At the MVS level, BaSrCaFeO5 [Imm2] shows a density of states within about 0.2 eV of the Fermi energy of 0.282 states/eV per atom, an electron spin polarization in an energy window around EF of 99.98 % and a largest local magnetic moment (spin contribution) of 3.470 μ_B.

At the rVV10 level, cubic perovskite FeO3Sr (-1.5% isotropic strain within the (110) plane) shows a density of states within about 0.2 eV of the Fermi energy of 0.242 states/eV per atom, an electron spin polarization in an energy window around EF of -32.42 %, a largest local magnetic moment (spin contribution) of 2.801 μ_B, a strain energy per atom of 5.901 meV/atom and a ⟨σ∥⟩ (tension positive) of -5.224 GPa. As measured, unstrained FeO3Sr (cubic perovskite, Pm-3m) has an ordered moment of 2.7 μB (for Fe, 77 K, stoichiometric, helical order).

According to r²SCAN+rVV10, trigonal C4Cr2HfSi [P3m1] has a density of states within about 0.2 eV of the Fermi energy of 0.394 states/eV per atom.

According to optB88-vdW, Si4GeC3 [P-43m] (-1.6% biaxial strain in the (001) plane) has a density of states within about 0.2 eV of the Fermi energy of 0.119 states/eV per atom, a strain energy per atom of 6.569 meV/atom and a ⟨σ∥⟩ (tension positive) of -5.135 GPa.

At the HSE level, VNb2 [P-3m1] shows a density of states within about 0.2 eV of the Fermi energy of 1.261 states/eV per atom.

According to DFT-LDA, SrIrZnGa [R3m] has a density of states within about 0.2 eV of the Fermi energy of 0.573 states/eV per atom and an average electron speed at the Fermi level of 4.304 10⁵ m/s.

According to AM05, LaSc4 [I4/mmm] (-1.2% uniaxial strain along [001]) has a density of states within about 0.2 eV of the Fermi energy of 1.871 states/eV per atom.

At the PBEsol+SOC level, rhombohedral LiNi [R-3m] (remark: doubtful: the average over energy may be far from the value at the Fermi level itself, and can even change the other way) shows a density of states within about 0.2 eV of the Fermi energy of 0.898 states/eV per atom.

At the rVV10 level, hexagonal B2Co [P63/mmc] (in the RuB2 lattice) shows a density of states within about 0.2 eV of the Fermi energy of 0.799 states/eV per atom.

According to optB86b-vdW, hexagonal InPd5 [P-6m2] (in the Ag5In lattice) has a density of states within about 0.2 eV of the Fermi energy of 1.840 states/eV per atom.

According to r²SCAN+rVV10, cubic Co3Si [Fm-3m] has a density of states within about 0.2 eV of the Fermi energy of 0.694 states/eV per atom, an average electron speed at the Fermi level of 3.607 10⁵ m/s, an electron spin polarization in an energy window around EF of -52.17 % and a largest local magnetic moment (spin contribution) of 1.739 μ_B.

At the TM level, cubic IrMoNbZr [F-43m] shows a density of states within about 0.2 eV of the Fermi energy of 0.429 states/eV per atom and an average electron speed at the Fermi level of 3.638 10⁵ m/s.

At the DFT-LDA level, orthorhombic Mo4NbW [Cmmm] shows a density of states within about 0.2 eV of the Fermi energy of 0.513 states/eV per atom.

At the DFT-LDA level, monoclinic Ge4Si3Ta [Pm] shows a density of states within about 0.2 eV of the Fermi energy of 0.518 states/eV per atom.

According to DFT-LDA, rhombohedral Hf2Mo2V [R-3m] (+3.6% strain along the [11-20] axis, no transverse cell relaxation) has a density of states within about 0.2 eV of the Fermi energy of 1.139 states/eV per atom.

According to optB88-vdW, cubic LaPt4Zn [F-43m] has a density of states within about 0.2 eV of the Fermi energy of 0.362 states/eV per atom.

At the r²SCAN level, cubic AlCu2Ti [Fm-3m] (+1.6% isotropic strain within the (001) plane) shows a density of states within about 0.2 eV of the Fermi energy of 0.405 states/eV per atom, an average electron speed at the Fermi level of 5.182 10⁵ m/s, a strain energy per atom of 2.604 meV/atom and a ⟨σ∥⟩ (tension positive) of 2.350 GPa.

At the GGA-PBEsol level, Ti3Mn [Immm] shows a density of states within about 0.2 eV of the Fermi energy of 0.940 states/eV per atom, an average electron speed at the Fermi level of 2.720 10⁵ m/s, a VRH shear modulus G of 67.35 GPa, a Young's modulus (Voigt–Reuss–Hill average) of 174.9 GPa, a Hill-averaged Poisson ratio of 0.298 and a polycrystalline P-wave velocity of 6.464 km s⁻¹.

According to GGA-PBEsol, tetragonal Hf2NTaTi [P4/mmm] has a density of states within about 0.2 eV of the Fermi energy of 0.643 states/eV per atom, a VRH shear modulus G of 98.58 GPa, a Young's modulus (Voigt–Reuss–Hill average) of 250.5 GPa, an elastic stiffness constant C11 of 305.2 GPa, an elastic stiffness constant C12 of 109.4 GPa and an elastic stiffness constant C13 of 132.9 GPa.

According to r²SCAN, hexagonal Li7Sb [P-6m2] has a density of states within about 0.2 eV of the Fermi energy of 0.264 states/eV per atom.

According to r²SCAN, CrB-type GeY (+1.6% isotropic strain within the (001) plane) has a density of states within about 0.2 eV of the Fermi energy of 0.444 states/eV per atom, an average electron speed at the Fermi level of 5.066 10⁵ m/s, a strain energy per atom of 6.362 meV/atom and a ⟨σ∥⟩ (tension positive) of 2.746 GPa.

According to r²SCAN+D3(BJ)+SOC, trigonal PtS2Se2V [P3m1] has a density of states within about 0.2 eV of the Fermi energy of 0.399 states/eV per atom, a largest local magnetic moment (spin contribution) of 1.437 μ_B and a maximum absolute m_orb over all atomic sites of 0.032 μ_B.

According to OFR2, Y2SbO2 [I4/mmm] has a density of states within about 0.2 eV of the Fermi energy of 0.134 states/eV per atom.

According to r²SCAN+SOC, SrPtGe3 [I4mm] (+1.2% uniaxial strain along [001]) has a density of states within about 0.2 eV of the Fermi energy of 0.301 states/eV per atom, a strain energy per atom of 0.840 meV/atom and a uniaxial stress σ (positive in tension) of 1.099 GPa.

At the GGA-PBEsol level, Nb2GaC MAX phase [P63/mmc] (+0.75% biaxial strain in the (0001) plane) shows a density of states within about 0.2 eV of the Fermi energy of 0.433 states/eV per atom, a strain energy per atom of 1.503 meV/atom and a ⟨σ∥⟩ (tension positive) of 2.243 GPa.

At the r²SCAN+SOC level, HfSi [Fm-3m] shows a density of states within about 0.2 eV of the Fermi energy of 0.204 states/eV per atom, an average electron speed at the Fermi level of 4.139 10⁵ m/s, a Drude plasma energy ħω_p averaged over directions of 1.976 eV and a (ρλ)_avg over directions of 56.12 10⁻¹⁶ Ω m².

According to r²SCAN, tetragonal AsIn5N4 [I-4m2] has a density of states within about 0.2 eV of the Fermi energy of 0.122 states/eV per atom.

At the r²SCAN+SOC level, NiAs-type CuSn ([0001], [11-20] shear strain component = +1.5%) shows a density of states within about 0.2 eV of the Fermi energy of 0.318 states/eV per atom, an average electron speed at the Fermi level of 11.68 10⁵ m/s, a strain energy per atom of 0.695 meV/atom and a shear stress τ of 0.803 GPa.

At the DFT-LDA level, monoclinic BaPd2Sn2 [C2/m] (+2.4% uniaxial strain parallel to [100]) shows a density of states within about 0.2 eV of the Fermi energy of 0.551 states/eV per atom.

At the WC level, half-Heusler BiErPt (ε_biax = +2% in the (001) plane, all other strains zero) (remark: doubtful: the run may have ended in a false, metastable or unconverged electronic or spin state) shows a density of states within about 0.2 eV of the Fermi energy of 6.154 states/eV per atom, an average electron speed at the Fermi level of 0.376 10⁵ m/s, an electron spin polarization in an energy window around EF of -94.12 % and a largest local magnetic moment (spin contribution) of 2.556 μ_B.

At the HISS level, NbRu3Si4 [R3] shows a density of states within about 0.2 eV of the Fermi energy of 0.421 states/eV per atom.

At the optB88-vdW level, Hf3TiIr4 [Imm2] (-1% biaxial strain in the (100) plane) shows a density of states within about 0.2 eV of the Fermi energy of 0.697 states/eV per atom.